Computed values

Calculations on TiPdPtZn (I-4m2) with DFT-r2SCAN yield an average imaginary part of the interband relative permittivity (800–2500 nm) of 37.

With DFT-r2SCAN, we obtain for Ba2IrPtGe (P4/nmm) an average imaginary part of the interband relative permittivity (800–2500 nm) of 16.

Calculations on CaRuRhAs$_2$ (I-4m2) with DFT-r2SCAN yield an average imaginary part of the interband relative permittivity (800–2500 nm) of 19.

Calculations on ScAl2Ge (I4/mmm) with DFT-r2SCAN yield an average imaginary part of the interband relative permittivity (800–2500 nm) of 32.

Calculations on Ti$_3$IrO (Cmcm) with DFT-r2SCAN yield an average imaginary part of the interband relative permittivity (800–2500 nm) of 39.

Calculations on Zr2NiIr3Si4 (P-4m2) with DFT-r2SCAN yield an average imaginary part of the interband relative permittivity (800–2500 nm) of 33.

With DFT-r2SCAN, we obtain for Sc$_8$GeP$_3$Se$_4$ (R-3m) an average imaginary part of the interband relative permittivity (800–2500 nm) of 3.4.

With DFT-r2SCAN, we obtain for Ba$_2$In$_2$Al (C2/m) an average imaginary part of the interband relative permittivity (800–2500 nm) of 22.